Simulation summary

| compound | case | theory | remark | result |
|---|---|---|---|---|
| Al at the Σ5 (310)[001] symmetric tilt grain boundary in fcc Rh | substituting for Rh 2.9 Å from the boundary plane, one solute atom per 0.91 nm² | r2SCAN meta-GGA | this method missed its lab check | solute segregation energy, referenced to a substitutional site in bulk Rh (negative values favour segregation) 0.01 eV |
| S at the Rh/TiN coincidence phase boundary with (111) planes facing each other and N-terminated TiN | one solute atom per 1.00 nm², matched at 16:13 surface cells, rotated by 13.9°, TiN strained by -0.4% and -0.4% | DFT (PBEsol) | not checked against measurements; an idealized interface, with no sites tried inside the TiN | min E_seg vs. substitutional solute in bulk Rh (E_seg < 0: segregation favored) -0.96 eV |